Formula, System, Method, Remark, Result
single gas-phase pair of neutral Mn and La atoms, "lowest electronic state found, relative to the separated-atom limit", scalar-relativistic CCSD(T), "not checked against measurements; less sure, as one determinant describes the pair poorly", interatomic potential at 1.8 Å 2.182 eV; interatomic potential at 2 Å 0.565 eV
an isolated pair of neutral I and Hg atoms, "lowest electronic state found, relative to the separate atoms", scalar-relativistic ωB97M-V, not checked against measurements, interatomic potential at 0.4 Å 9014.8 eV; interatomic potential at 0.45 Å 6318.8 eV; interatomic potential at 0.5 Å 4588.4 eV; interatomic potential at 0.6 Å 2582.0 eV; interatomic potential at 0.7 Å 1501.5 eV; interatomic potential at 0.8 Å 909.8 eV
an isolated pair of neutral Co atoms, "lowest electronic state found, relative to the separate atoms", scalar-relativistic LDA, not checked against measurements, interatomic potential at 1.2 Å 17.32 eV; interatomic potential at 1.3 Å 8.076 eV; interatomic potential at 1.4 Å 2.867 eV; interatomic potential at 1.5 Å -0.469 eV; interatomic potential at 1.6 Å -2.463 eV; interatomic potential at 1.8 Å -4.035 eV
single gas-phase pair of neutral Na and V atoms, "lowest electronic state found, relative to the separated-atom limit", scalar-relativistic LDA, not checked against measurements, interatomic potential at 1 Å 54.92 eV; interatomic potential at 1.1 Å 35.16 eV; interatomic potential at 1.2 Å 22.25 eV; interatomic potential at 1.3 Å 14.07 eV; interatomic potential at 1.4 Å 8.977 eV; interatomic potential at 1.5 Å 5.812 eV
single gas-phase pair of neutral He and Te atoms, "lowest electronic state found, relative to the separated-atom limit", scalar-relativistic LDA, not checked against measurements, interatomic potential at 2.4 Å 0.178 eV; interatomic potential at 2.6 Å 0.064 eV; interatomic potential at 2.8 Å 0.012 eV; interatomic potential at 3 Å -0.010 eV
single gas-phase pair of neutral Nb and Hf atoms, "lowest electronic state found, relative to the separated-atom limit", scalar-relativistic ωB97M-V, "not checked against measurements; lacks spin-orbit coupling, which matters here", interatomic potential at 1.1 Å 130.0 eV; interatomic potential at 1.2 Å 80.10 eV; interatomic potential at 1.3 Å 48.71 eV; interatomic potential at 1.4 Å 28.81 eV; interatomic potential at 1.5 Å 16.29 eV; interatomic potential at 1.6 Å 8.597 eV
single gas-phase pair of neutral Na and Mo atoms, "lowest electronic state found, relative to the separated-atom limit", scalar-relativistic LDA, not checked against measurements, interatomic potential at 1.1 Å 55.21 eV; interatomic potential at 1.2 Å 36.68 eV; interatomic potential at 1.3 Å 24.55 eV; interatomic potential at 1.4 Å 16.37 eV; interatomic potential at 1.5 Å 11.10 eV; interatomic potential at 1.6 Å 7.752 eV
single gas-phase pair of neutral Ne and Y atoms, "lowest electronic state found, relative to the separated-atom limit", scalar-relativistic CCSD(T), not checked against measurements, interatomic potential at 0.3 Å 3079.9 eV; interatomic potential at 0.35 Å 2098.2 eV; interatomic potential at 0.4 Å 1486.2 eV; interatomic potential at 0.45 Å 1089.8 eV; interatomic potential at 0.5 Å 819.4 eV; interatomic potential at 0.6 Å 472.8 eV
single gas-phase pair of neutral Li and Os atoms, "lowest electronic state found, relative to the separated-atom limit", scalar-relativistic CCSD(T), "not checked against measurements; lacks spin-orbit coupling, which matters here", interatomic potential at 0.7 Å 121.3 eV; interatomic potential at 0.8 Å 73.06 eV; interatomic potential at 0.9 Å 44.40 eV; interatomic potential at 1 Å 27.17 eV; interatomic potential at 1.1 Å 16.89 eV; interatomic potential at 1.2 Å 10.82 eV
single gas-phase pair of neutral C and In atoms, "lowest electronic state found, relative to the separated-atom limit", scalar-relativistic MP2, not checked against measurements, interatomic potential at 1 Å 47.67 eV; interatomic potential at 1.1 Å 30.29 eV; interatomic potential at 1.2 Å 18.96 eV; interatomic potential at 1.3 Å 11.69 eV; interatomic potential at 1.4 Å 6.443 eV; interatomic potential at 1.5 Å 3.177 eV
single gas-phase pair of neutral Li and Na atoms, "lowest electronic state found, relative to the separated-atom limit", scalar-relativistic Hartree-Fock, not checked against measurements, interatomic potential at 0.25 Å 534.1 eV; interatomic potential at 0.3 Å 368.5 eV; interatomic potential at 0.35 Å 270.7 eV; interatomic potential at 0.4 Å 209.7 eV; interatomic potential at 0.45 Å 167.4 eV; interatomic potential at 0.5 Å 132.8 eV
single gas-phase pair of neutral B and Tl atoms, "lowest electronic state found, relative to the separated-atom limit", scalar-relativistic LDA, "not checked against measurements; lacks spin-orbit coupling, which matters here", interatomic potential at 0.8 Å 134.9 eV; interatomic potential at 0.9 Å 82.80 eV; interatomic potential at 1 Å 51.87 eV; interatomic potential at 1.1 Å 32.77 eV; interatomic potential at 1.2 Å 20.55 eV; interatomic potential at 1.3 Å 12.53 eV
single gas-phase pair of neutral Na and Ar atoms, "lowest electronic state found, relative to the separated-atom limit", scalar-relativistic MP2, not checked against measurements, interatomic potential at 1.5 Å 10.33 eV; interatomic potential at 1.6 Å 7.059 eV; interatomic potential at 1.8 Å 3.290 eV; interatomic potential at 2 Å 1.567 eV; interatomic potential at 2.2 Å 0.788 eV; interatomic potential at 2.4 Å 0.431 eV
single gas-phase pair of neutral H and Ge atoms, "lowest electronic state found, relative to the separated-atom limit", scalar-relativistic CCSD(T), not checked against measurements, interatomic potential at 0.05 Å 6268.3 eV; interatomic potential at 0.07 Å 3936.0 eV; interatomic potential at 0.1 Å 2314.1 eV; interatomic potential at 0.125 Å 1620.7 eV; interatomic potential at 0.15 Å 1186.7 eV; interatomic potential at 0.2 Å 684.9 eV
single gas-phase pair of neutral W and Bi atoms, "lowest electronic state found, relative to the separated-atom limit", scalar-relativistic PBE0, "not checked against measurements; lacks spin-orbit coupling, which matters here", interatomic potential at 1.2 Å 152.4 eV; interatomic potential at 1.3 Å 101.5 eV; interatomic potential at 1.4 Å 67.73 eV; interatomic potential at 1.5 Å 45.37 eV; interatomic potential at 1.6 Å 29.60 eV; interatomic potential at 1.8 Å 11.33 eV
single gas-phase pair of neutral Fe and Se atoms, "lowest electronic state found, relative to the separated-atom limit", scalar-relativistic LDA, not checked against measurements, interatomic potential at 0.6 Å 784.9 eV; interatomic potential at 0.7 Å 463.1 eV; interatomic potential at 0.8 Å 276.2 eV; interatomic potential at 0.9 Å 165.1 eV; interatomic potential at 1 Å 97.96 eV; interatomic potential at 1.1 Å 59.23 eV
single gas-phase pair of neutral H and Bi atoms, "lowest electronic state found, relative to the separated-atom limit", scalar-relativistic PBE0, not checked against measurements, interatomic potential at 0.07 Å 8885.9 eV; interatomic potential at 0.1 Å 5054.6 eV; interatomic potential at 0.125 Å 3444.5 eV; interatomic potential at 0.15 Å 2452.5 eV; interatomic potential at 0.2 Å 1369.8 eV; interatomic potential at 0.25 Å 851.5 eV
single gas-phase pair of neutral Y and Nb atoms, "lowest electronic state found, relative to the separated-atom limit", scalar-relativistic r²SCAN, not checked against measurements, interatomic potential at 1.4 Å 30.98 eV; interatomic potential at 1.5 Å 18.42 eV; interatomic potential at 1.6 Å 10.29 eV; interatomic potential at 1.8 Å 2.030 eV; interatomic potential at 2 Å -0.758 eV; interatomic potential at 2.2 Å -1.753 eV
single gas-phase pair of neutral Cu and Ba atoms, "lowest electronic state found, relative to the separated-atom limit", scalar-relativistic CCSD(T), "not checked against measurements; less sure, as one determinant describes the pair poorly", interatomic potential at 1.2 Å 64.72 eV; interatomic potential at 1.3 Å 41.99 eV; interatomic potential at 1.4 Å 27.35 eV; interatomic potential at 1.5 Å 17.79 eV; interatomic potential at 1.6 Å 11.54 eV; interatomic potential at 1.8 Å 4.778 eV
single gas-phase pair of neutral As and I atoms, "lowest electronic state found, relative to the separated-atom limit", scalar-relativistic Hartree-Fock, not checked against measurements, interatomic potential at 2.2 Å -0.028 eV; interatomic potential at 2.4 Å -0.846 eV
single gas-phase pair of neutral Fe and Hf atoms, "lowest electronic state found, relative to the separated-atom limit", scalar-relativistic ωB97M-V, not checked against measurements, interatomic potential at 0.3 Å 10259.0 eV; interatomic potential at 0.35 Å 6802.7 eV; interatomic potential at 0.4 Å 4592.7 eV; interatomic potential at 0.45 Å 3181.5 eV; interatomic potential at 0.5 Å 2266.1 eV; interatomic potential at 0.6 Å 1215.0 eV
single gas-phase pair of neutral Mg and Lu atoms, "lowest electronic state found, relative to the separated-atom limit", scalar-relativistic PBE0, not checked against measurements, interatomic potential at 0.6 Å 672.2 eV; interatomic potential at 0.7 Å 388.8 eV; interatomic potential at 0.8 Å 240.0 eV; interatomic potential at 0.9 Å 156.6 eV; interatomic potential at 1 Å 105.2 eV; interatomic potential at 1.1 Å 71.56 eV
single gas-phase pair of neutral H and V atoms, "lowest electronic state found, relative to the separated-atom limit", scalar-relativistic ωB97M-V, not checked against measurements, interatomic potential at 0.25 Å 380.2 eV; interatomic potential at 0.3 Å 258.4 eV; interatomic potential at 0.35 Å 179.2 eV; interatomic potential at 0.4 Å 126.5 eV; interatomic potential at 0.45 Å 90.91 eV; interatomic potential at 0.5 Å 66.37 eV
single gas-phase pair of neutral Mo and Bi atoms, "lowest electronic state found, relative to the separated-atom limit", scalar-relativistic ωB97M-V, not checked against measurements, interatomic potential at 0.9 Å 474.9 eV; interatomic potential at 1 Å 303.3 eV; interatomic potential at 1.1 Å 199.5 eV